## diamond cubic Si, nearest-neighbor Se<sub>Si</sub>–N<sub>i</sub> pair, charge +1, Cs symmetry, local vibrational mode: the 2nd highest of 3
DFT-r2SCAN results
proportion of the vibrational mode's kinetic energy localised on the nitrogen of the defect: 0.62
kinetic energy distribution (KED) fraction for one silicon atom 1.73 Å from the defect's nitrogen: 0.28
kinetic energy distribution (KED) fraction for one silicon atom 1.71 Å from the defect's nitrogen: 0.05
kinetic energy distribution (KED) fraction for one silicon atom 1.76 Å from the defect's nitrogen: 0.04
vibration angle of the defect's N atom from a ⟨111⟩ direction: 26 deg

## substitutional Mo on Si sites at the MoSi<sub>2</sub>(110)/TaN(0001) interface (tetragonal MoSi<sub>2</sub>, N-terminated WC-type TaN), one antisite atom per 0.71 nm², matched at 4:9 surface cells, rotated by 0.1°, TaN strained by 2.8% and 2.5%
DFT-PBEsol results
remark: not checked against measurements; an idealized interface, with no sites tried inside the TaN
energy change on moving the solute from a substitutional site in bulk MoSi<sub>2</sub> to the most stable segregation site: -3.45 eV

## bare monoclinic ZrO2(-111), N atom (in C6H18N3Zr; bonded to 2 C and Zr) of reacted Zr(NMe2)4 (split into C6H18N3Zr (on O and Zr) and C2H6N (on Zr)), coverage 0.75 per nm²
r2SCAN ΔSCF on r2SCAN+rVV10 geometries results
remark: its lab check passed, but had no case like this; other products may be lower
N 1s XPS peak position on a binding-energy scale zeroed at the adsorbate-free surface's vacuum level and calibrated with one measured line: 402.83 eV

## amorphous indium gallium zinc oxide with an atomic ratio of In:Ga:Zn = 1:1:2, Zn atom (neighbours O at 1.82, 1.89 and 1.95 Å; nearest metal Zn at 2.68 Å; 3.0 Å from the defect) at an O vacancy (charge +2; the missing O was bonded to 2 In and 2 Zn; nearest metals Zn at 2.0 Å, In at 2.4 Å, In at 2.4 Å, Zn at 3.0 Å and Ga at 3.4 Å)
LAK ΔSCF on r2SCAN geometries results
remark: not checked against measurements; a learned potential made the glass; includes a lasting rearrangement of the glass; without the cell's charged background, about 0.2 eV higher per unit of positive charge
Zn 2p BE shift vs. mean Zn BE of the defect-free film: 0.62 eV

## amorphous HfO2 with 6.7 OH per nm², reaction C2H5S* + H* → EtSH at a full inhibitor layer of ethanethiol (bound by EtSH + OH* → C2H5S* + H2O; 3.3 per nm²), 1.19 nm² cell
ωB97M-V//r2SCAN+rVV10 results
remark: r2SCAN+rVV10 missed its lab check on layers' densities and losses; one patch of a glass that a learned potential made; the reference surface relaxed to a lower form
energy barrier: 0.94 eV
energy of reaction to the adsorbed products: 0.89 eV
E<sub>rxn</sub>, separated final state: 2.44 eV
energy required to desorb the gaseous product: 1.54 eV

## gas-phase dissociative electron attachment e⁻ + ScMe2(OH) → ScMe(OH)⁻ + CH3
CCSD(T)//ωB97X-D3(BJ) results
remark: not checked against measurements
thermochemical threshold E<sub>th</sub>(0 K): 2.11 eV

## reaction Al(C2H5)2(hfac)* → Al(C2H5)2* + hfac* on Al-terminated θ-CuAl2(001), hfac: hexafluoroacetylacetonate
harmonic transition-state theory on rev-vdW-DF2 results
remark: this method missed its lab check on barriers; the surface itself rearranges; the barrier may be too low, as DFT didn't follow the whole path; DFT didn't follow the whole path
common logarithm of the rate constant of the back reaction in s⁻¹ per site, at 300 °C and unit coverages: 5.0

## a-InGaZnO<sub>4</sub> cooled at a rate of 3 × 10¹² K/s, Ga atom (bonded to 4 O; 3.33 Å from the defect) at an O vacancy (charge 0; the missing O was bonded to 3 In and 1 Zn; nearest metals Zn at 1.7 Å, In at 1.8 Å, In at 2.6 Å, In at 3.1 Å and In at 3.3 Å)
DFT-r2SCAN results
remark: such values missed their lab check; a learned potential made the glass
NQCC C_Q for Ga-71: 8.7 MHz
asymmetry parameter of the nuclear quadrupole interaction: 0.78

## initially bare α-MoO<sub>3</sub>(010) slab carrying 7.0 adsorbed HF per nm², 1.29 nm² cell
r2SCAN+rVV10 results
remark: a rebuilt layer, which a real surface needn't reach; from a provisional projection; the slab may be too thin
average ICOHP of the H-O bonds for added H coordinated to 1 O: -8.91 eV
mean BO(H–O) by ICOBI, added H bonded to 1 O: 0.70

## hydroxylated (101) surface of α-cristobalite SiO<sub>2</sub>, 4.9 OH nm⁻², all single silanols, reaction Hf-O-H* + LaCp3 → Hf-O-La(C5H5)2* + CpH (next cycle's ligand exchange; following O-H* + HfCl4 → O-HfCl3* + HCl and then O-HfCl3* + H2O → O-HfCl2(OH)* + HCl and then O-HfCl2(OH)* + H2O → O-HfCl(OH)2* + HCl and then O-HfCl(OH)2* + H2O → O-Hf(OH)3* + HCl; the grafted Hf is bonded to one O and one OH of the surface), 1.63 nm² cell
transition-state theory on r2SCAN+rVV10 results
remark: this method missed its lab check on barriers; the products lie above the transition state
log k (base 10, s⁻¹) referenced to the adsorbed state, T = 100 °C: 4.6
log k (base 10, s⁻¹) referenced to the adsorbed state, T = 200 °C: 6.2
log k (base 10, s⁻¹) referenced to the adsorbed state, T = 300 °C: 7.3
log k (base 10, s⁻¹) referenced to the adsorbed state, T = 400 °C: 8.1

## wurtzite ZnO, As<sub>O</sub>, in its lowest form at each charge
DD-r2SCAN results
remark: not checked against measurements
acceptor ionization energy (0/-): 2.46 eV
pressure coefficient of ε(0/-1) − E<sub>V</sub>: -3 meV/GPa
pressure coefficient of E<sub>C</sub> − ε(0/-1): 18 meV/GPa
lab value: ZnO (P63mc): defect level above the valence band = 180 meV, or 0.18 eV (for As, acceptor, from temperature dependence of photoluminescence)

## ethylcyclopentadienyl adlayer on the mixed Ni/Si-terminated NiSi(111) surface, 1.54 nm² cell
rev-vdW-DF2 results
electron work function at a surface coverage of 0.6 nm⁻²: 4.30 eV
adsorbate Bader charge, averaged over the adlayer, at 0.6 adsorbates/nm²: -1.70 e
electron work function at a surface coverage of 1.3 nm⁻²: 3.91 eV
adsorbate Bader charge, averaged over the adlayer, at 1.3 adsorbates/nm²: -1.73 e
electron work function at a surface coverage of 1.9 nm⁻²: 3.83 eV
adsorbate Bader charge, averaged over the adlayer, at 1.9 adsorbates/nm²: -1.74 e

## beta-Si<sub>3</sub>N<sub>4</sub>, nearest-neighbor B<sub>Si</sub>–P<sub>Si</sub> pair, charge +1, spin 1/2, about C1 symmetry, nucleus: P with 4 N at 1.65 to 1.67 Å, part of the defect, 4.1 Å from the atom with the most spin
DD-PBE0 on HSE06 geometries results
N↑ − N↓ in the atom's Voronoi cell: 0.000 electrons

## gas-phase dissociation GeH2(AsH3)⁻ (rearranged) → GeH(AsH3) + H⁻
ωB97M-V//ωB97X-D3(BJ) results
remark: not checked against measurements
dissociation energy at 0 K: 2.82 eV

## TaN [#187], isolated [2-1-10] wire in vacuum, 0.61 nm in diameter,, 8 atoms per repeat, as Ta4N4, 300 K, current along the wire
PBEsol on rescaled r2SCAN geometries results
remark: not checked against measurements
ballistic electrical conductance for a chemical potential shift of -0.2 eV: 2.27 G₀
ballistic electrical conductance for a chemical potential shift of -0.1 eV: 3.63 G₀
ballistic electrical conductance for a chemical potential shift of +0.1 eV: 2.95 G₀
ballistic electrical conductance for a chemical potential shift of +0.2 eV: 2.32 G₀

## gas-phase abstraction Ru(C2H5)Cp(CO)2 + OH → Ru(C2H4)Cp(CO)2 + H2O
transition-state theory with Eckart tunneling on r2SCAN-D4//ωB97X-D3(BJ) results
remark: not checked against measurements; overstated, as the saddle lies below the reactants
log₁₀ of the rate coefficient in cm³ molecule⁻¹ s⁻¹ at 100 °C in the high-pressure limit: -9.6
log₁₀ of the rate coefficient in cm³ molecule⁻¹ s⁻¹ at 200 °C in the high-pressure limit: -10.2
log₁₀ of the rate coefficient in cm³ molecule⁻¹ s⁻¹ at 300 °C in the high-pressure limit: -10.6
log₁₀ of the rate coefficient in cm³ molecule⁻¹ s⁻¹ at 400 °C in the high-pressure limit: -10.9

## thermal ALD of Ru on Ru(0001) from Ru(acac)3, then O3, then H2, doses: 10 Pa for 2 s then 100 Pa for 10 s then 100 Pa for 10 s, with 5 s purges, acac: acetylacetonate
a mean-field microkinetic model on rev-vdW-DF2 (worse than guessing on published processes) results
remark: this model missed its lab check; the model has no sink for the precursor's carbon, so any that stays limits growth; no growth of Ru, with solid RuO2 favoured; that may be false, as this functional puts deposition too far uphill
net Ru atom uptake per ALD cycle at 100 °C: 0.00 atoms/nm²

## rock salt Ga0.75Sc0.25N with In on 8.33% of the cation sites, stress-free, one quasi-random Ga32Sc12In4N48 cell
r2SCAN+rVV10 results
mean net Bader charge of Ga: 1.71 e
mean net Bader charge of Sc: 1.93 e
mean net Bader charge of In: 1.69 e
mean net Bader charge of N: -1.76 e

## amorphous HfO<sub>2</sub>/amorphous SiO<sub>2</sub> heterostructure, O atom (bonded to 2 Si at 1.63 Å with an angle of 130°; 0.1 Å into the amorphous HfO2 from the interface) in a stack
r2SCAN ΔSCF on HSE06 geometries results
remark: atoms' shifts narrowly missed their lab check; one small model of the interface
O 1s core-level shift with respect to the mean binding energy in the a-HfO<sub>2</sub> interior: 1.49 eV

## gaseous BH(NMe3), name: hydrido(trimethylamine)boron
ωB97M-V//ωB97X-D3(BJ) results
remark: a ground state's spin is unsure
ΔE(singlet → triplet) excluding zero-point energy: 0.45 eV

## Cu2O(100) with 5.6 bridging OH per nm² (a model of copper's native oxide), reaction O-H* + RuCp2 → O-Ru(C5H5)* + CpH (RuCp2 = bis(cyclopentadienyl)ruthenium), 1.43 nm² cell
HSE06-D3(BJ)//r2SCAN+rVV10 results
remark: not checked against measurements
energy of the adsorbed products relative to the separated reactants: 0.87 eV
reaction energy between isolated reactants and isolated products: 1.66 eV
energy required to desorb the gaseous product: 0.79 eV

## ZrO<sub>2</sub> with the monoclinic P21/c structure, Be acceptors on 3.12% of the cation sublattice, O-site vacancies (1.56%) providing charge compensation, clamped to the polar phase's (001) plane at -2% biaxial strain, in its own lowest orientation, one quasi-random Zr31BeO63 cell
HSE06 on r2SCAN+rVV10 geometries results
remark: not checked against measurements
theoretical electronic band gap (counting any defect levels): 5.19 eV

## dissociative electron ionisation of isolated TaCl<sub>5</sub>(NH<sub>3</sub>) (products: TaCl<sub>5</sub>, NH<sub>3</sub>⁺, 2 e⁻)
r2SCAN-D4//ωB97X-D3(BJ) results
remark: not checked against measurements
thermochemical threshold E<sub>th</sub>(0 K): 11.10 eV

## AlN(0001) with 75% of the surface Al atoms bearing NH<sub>2</sub> and 25% bearing NH<sub>3</sub>, reaction N-H* + hexyne → N-(hexyne·H)* (hexyne = 3-hexyne), 1.00 nm² cell
optB88-vdW//r2SCAN+rVV10 results
remark: r2SCAN+rVV10 missed its lab check on barriers; a higher saddle may lie on the way; a lower path may exist; the polar slab has an unscreened field
transition-state energy relative to the adsorbed state: 1.90 eV
energy of the transition state with respect to the separated reactants: 1.24 eV

## aqueous [Ru(C2H3N3)(H2O)5]³⁺, octahedral, doublet, ligand bound by 1 ring N, protonated at ring N; ligand, in any protonation state: 1,2,4-triazole
ωB97M-V/SMD//B3LYP-D4 with no outer waters results
Wiberg bond order between ruthenium and the coordinated ring nitrogen: 0.49
lowest Ru–OH2 Wiberg bond index: 0.29
maximum ruthenium–water bond order (Wiberg): 0.42

## *CHC → *C2 + *H over Pt(111)
rev-vdW-DF2 results
d<sub>TS</sub>(C-H), breaking bond: 1.57 angstrom
rigid-slab imaginary frequency at the first-order saddle point, given as a positive number: 992 cm^-1
net charge on the adsorbate at the saddle point (Bader partitioning): -0.39 e
zero-point vibrational energy correction to the forward reaction barrier: -0.16 eV

## one Ta atom on free-standing monolayer GaSe with one Se vacancy in the upper face, where it lands from below
r2SCAN+rVV10 results
remark: this method missed its lab check; the atom pulls one of the sheet's from its place
h above the central plane of the sheet: -1.72 angstrom

## amorphous ternary oxide containing indium and gallium in a mole ratio of 1 to 1, O atom (bonded to 1 In and 2 Ga; to 2 In and 2 Ga without the defect; 2.98 Å from the defect) at interstitial H (charge -1; as H on metal; nearest metals In at 1.9 Å, In at 2.3 Å, In at 2.7 Å, In at 3.2 Å and Ga at 3.4 Å)
HSE06 on r2SCAN geometries results
remark: such values missed their lab check; a learned potential made the glass; usually not the lowest form at this charge
C_Q (e²qQ/h) of ¹⁷O: 4.14 MHz

## layered h-GaN (constrained to planar sheets), clamped to the wurtzite phase's (0001) plane at -2% biaxial strain
DFT (LDA) results
remark: not checked against measurements
a lattice parameter: 3.090 angstrom
c: 5.232 angstrom

## HF<sub>2</sub>⁻ attack on Ge(OH)<sub>3</sub>-Cl in water leading to Ge–Cl cleavage, 3 further explicit waters, etchant at 1 mol/L, associative path
ωB97M-V/SMD//B3LYP-D4 results
remark: this method missed its lab check
maximum Gibbs energy rise from the reactants or any minimum to a later transition state at 25 °C: 15.5 kJ mol⁻¹
log10 of the Eyring rate constant per bond (s⁻¹) at 25 °C and 1 M etchant: 10.1

## Ge(111) surface covered with adsorbed chlorine, reaction SiH4(g) + Cl* → H* + SiH3Cl(g) (exchange with a surface group; the two bonds swap partners) at a surface Ge atom, 1.25 nm² cell
rev-vdW-DF2//r2SCAN+rVV10 results
remark: not checked against measurements
forward reaction barrier from the adsorbed state: 1.64 eV
E<sub>TS</sub> − E(separated reactants): 1.51 eV
reverse activation barrier measured from the adsorbed final state: 1.93 eV
overall energy barrier including desorption (largest rise from any state to a later one): 1.64 eV

## ScAl<sub>3</sub> [#221], vacancy-mediated Nb diffusion, on Al's site, paired with a vacancy of Al
optB86b-vdW on r2SCAN geometries results
remark: not checked against measurements; sensitive to the numerical settings; activation energies built on it missed their lab check
migration barrier in all three dimensions: 1.26 eV
maximum saddle-point energy of the dopant-moving jumps, with the lowest dopant–vacancy pair as zero: 1.26 eV